Simulation summary

Formula & Case & Theory & Remark & E(0/2-) - E$_{VBM}$ [eV] \\
\hline
interstitial O in amorphous In-Ga-Zn oxide (In:Ga:Zn = 1:3:2) & at a site where it rests at charge 0 as a peroxide ion, with O bonded to Ga at 1.87 Å, Zn at 2.03 Å, and O bonded to Zn at 2.13 Å, In at 2.20 Å & HSE06 & a learned potential made the glass; not checked against measurements, and a related check on crystals missed; one site in one model; includes a lasting rearrangement of the glass & 1.76 \\